DFT results

At the PBEsol level, ScCu2GeP (I4mm, tetragonal) shows a density of states within about 0.2 eV of the Fermi level of 0.470 states/eV per atom.
According to r²SCAN+D3(BJ), Cu2SnTe3 (Imm2, orthorhombic) (pressurized to 2 GPa) has a volume of 27.2 Å³ per atom.
At the PBEsol level, Co2PtAl4 (C2/m) (R-3m order with 100% unlike pairs) shows a computed band gap of 0.00 eV.
At the EAM (force field) level, Ti2Ta5 (R-3m) shows a lowest optical phonon at the zone centre (negative if imaginary) of 85.42 cm⁻¹.
At the r2SCAN level, niobium monosulfide (P-6m2, hexagonal) ((0001)-plane biaxial strain: +2.25%, cell clamped out of plane) shows a mean distance to the nearest neighbour of 2.558 Å, a shortest distance from Nb to its first shell of neighbours of 2.558 Å and a longest distance from Nb to its first shell of neighbours of 2.558 Å.
According to HLE17, ScAgCu4 (F-43m, cubic) has a computed band gap of 0.00 eV.
At the optB88-vdW level, bismuth tungstate (C2/m, monoclinic) shows a computed smallest direct gap of 2.248 eV.
At the TASK level, WMnGaC (P-6m2, hexagonal) shows a magnetic moment of 0.57 μB per atom.
According to PET-OMat-S (machine-learned potential), Ca2Cu2Cr2TeS5 (Pm, monoclinic) has a shear modulus (Hill average) of 28.21 GPa, a Young's modulus (Hill average) of 73.06 GPa, a Poisson's ratio (Hill average) of 0.295, a longitudinal speed of sound in a polycrystal of 4.769 km/s, a transverse speed of sound in a polycrystal of 2.573 km/s and an elastic Debye temperature of 317.9 K.
At the PBEsol level, YGa5AlN7 (R3m) shows a volume of 9.9 Å³ per atom.
At the PBEsol level, BeZn6Se7 (R3m, rhombohedral) shows a bulk modulus of 67 GPa.
According to PET-OMat-S (machine-learned potential), ZrFeCoSi (P4222, tetragonal) has a volume of 13.3 Å³ per atom.
At the HSE06 level, CaAs4 (P21/c, monoclinic) shows a formation energy of -0.50 eV per atom.
According to r2SCAN, K4Na2SbBi (P-6m2, hexagonal) (uniaxial strain ∥ [1-100]: -3.6%) has a computed band gap of 0.51 eV.
At the PBEsol level, Nb7C2N5 (Immm, orthorhombic) (Immm ordered phase, 48% dissimilar pairs) shows a density of states within about 0.4 eV of the Fermi level of 0.458 states/eV per atom.
According to PBEsol, CrRh4NiGa2 (P4/mmm) has a magnetic moment of 0.44 μB per atom.